DFT results

According to HSE06 hybrid DFT, F on O's site next to N on O's site in hexagonal La2O3 in P-3m1 (charge -1, spin 1/2, on the O site with 6 La at a mean 2.73 Å and the O site with 4 La at a mean 2.39 Å, about Cs symmetry, nucleus: La with 7 O at 2.36 to 2.90 Å, with the most spin, mean of 2 alike) (remark: hardly checked against measurements for such a metal; this charge is never the stable one; the defect's images may have set the spin's place; the orbital term is left out, and may be large; the isotropic part lacks core polarization) has an isotropic hyperfine constant a$_{iso}$ of ¹³⁹La of 1.66 MHz and a ¹³⁹La dipolar hyperfine term A$_{dip}$ (A∥ = A$_{iso}$ + 2A_dip) of 5.98 MHz.